Simulation summary

We ran HSE06@PBE on a Ca₂SbCl(11-20) slab (P3m1, trigonal) (d_slab = 9.2 Å) and found that its electron affinity (EA) is 2.47 eV.

When a CoAl(010) slab (C2/m, monoclinic) (d_slab = 3.9 Å) is calculated with DFT-PBE, the WF is 4.49 eV.

When a SiGeO₄(110) slab (C222₁, orthorhombic) (d_slab = 15.0 Å) is calculated with DFT-PBE (remark: doubtful: it includes the strain energy of another functional's geometry), the surface energy γ is 1.02 J/m2.

We ran GFN1-xTB (tight binding) on Sb replacing Ge (Sb_Ge) (next to 1 C) in Ge₂SiC (P3m1, trigonal) (substituted fraction x = 1/18) and found that its electronic density of states near the Fermi level (within about 0.4 eV) is 0.205 states/eV per atom.